At the DFT-r2SCAN level, Ba2MnZn2As2O2 (#139) shows a mean density of states in a window of roughly ±0.4 eV centred on E_F of 0.053 states/eV per atom, an electron spin polarization in an energy window around E_F of 31.47 % and a highest spin moment of any atom of 4.176 μB.

According to DFT-PBEsol, a neutral V_{Cu} center (next to 4 Cu and 8 Rh) in Rh4Cu5 (#139) (27-atom cell) has a mean density of states in a window of roughly ±0.4 eV centred on E_F of 1.151 states/eV per atom.

According to DFT-r2SCAN, Ca7Pd2Au2 (#44) has a mean density of states in a window of roughly ±0.4 eV centred on E_F of 0.509 states/eV per atom.

According to WC, Zr3CrO (#63) has a mean density of states in a window of roughly ±0.4 eV centred on E_F of 0.939 states/eV per atom.

According to DFT-PBEsol, a neutral Sn vacancy in Sn2Cr3Se8 (C2/m) (26-atom cell) has a mean density of states in a window of roughly ±0.4 eV centred on E_F of 0.519 states/eV per atom, an electron spin polarization in an energy window around E_F of 42.50 %, a net magnetic moment of the simulation cell (spin only) of 13.81 μB and a highest spin moment of any atom of 2.678 μB.

According to DFT-r2SCAN, a Pb_{Ga} center in Zr4GaGe7 (#5) (1 in 4) has a mean density of states in a window of roughly ±0.4 eV centred on E_F of 0.223 states/eV per atom.

According to DFT-PBEsol, a neutral V_{Rh} center in RhPdCuAl (#216) (32-atom cell) has a mean density of states in a window of roughly ±0.4 eV centred on E_F of 0.325 states/eV per atom.

According to DFT-HSE06, a neutral V_{Zr} center (site 2 of 2) in Hf2Zr2MoC5 (#160) (30-atom cell) has a mean density of states in a window of roughly ±0.4 eV centred on E_F of 0.332 states/eV per atom.